Simulation summary

Q: What does r2SCAN+rVV10 give for LaV2ReO10 (I4/m, tetragonal)?
A: The E_form is -2.55 eV per atom.

Task: estimate the r2SCANh result for Li2Ni5O6 (P-3m1, trigonal).
Answer: E_form -1.57 eV per atom

Q: What does HSE06 give for PbGa8Ti7O28 (P1, triclinic)?
A: The E_form is -2.39 eV per atom.

Task: estimate the r2SCAN result for HfTe (P-6m2, hexagonal).
Answer: E_form -0.77 eV per atom

Q: What does r2SCAN give for KTi3C2O2 (R-3m, rhombohedral)?
A: The E_form is -1.84 eV per atom.

Q: What does r2SCAN+rVV10 give for NaSb2Te2 (Immm)?
A: The E_form is -0.38 eV per atom.

Task: estimate the HSE06 result for Ca8Pd7ThF48 (R-3, rhombohedral).
Answer: E_form -2.62 eV per atom

Q: What does r2SCAN give for ScZr2Al (P4/mmm, tetragonal)?
A: The E_form is -0.27 eV per atom.

Q: What does r2SCAN give for Ni6RuZn (I41/amd, tetragonal)?
A: The E_form is 0.00 eV per atom.

Task: estimate the r2SCAN result for CaZnGa4O8 (F-43m, cubic).
Answer: E_form -2.16 eV per atom

Task: estimate the r2SCAN+rVV10 result for Na2Mg7 (P-3m1, trigonal).
Answer: E_form 0.05 eV per atom

Task: estimate the r2SCAN result for Mo4PdAu3C2 (P-3m1).
Answer: E_form 0.01 eV per atom